Simulation summary

crystal	case	functional	remark	result
an O vacancy in amorphous In-Zn oxide (In:Zn = 2:1)	168-atom sample no. 2	HSE06	a learned potential made the glass; not checked against measurements; the RPA puts such levels lower in energy; the neutral vacancy may ionise in a larger cell	(+2/0) charge transition level below the conduction band minimum, between the most stable site of each charge state -0.72 eV
a-InGaZnO4 (cooling rate 270 K/ps)	O atom (bonded to 2 In and 1 Ga; to 2 In, 1 Ga and 1 Zn without the defect; 3.24 Å from the defect) at an O vacancy (charge +2; the missing O was bonded to 1 In and 3 Zn; nearest metals Zn at 1.9 Å, Zn at 2.1 Å, In at 2.6 Å, Zn at 2.9 Å and Ga at 3.3 Å)	LAK on r2SCAN geometries	such values missed their lab check; a learned potential made the glass; includes a lasting rearrangement of the glass	C_Q (e²qQ/h) of ¹⁷O 2.67 MHz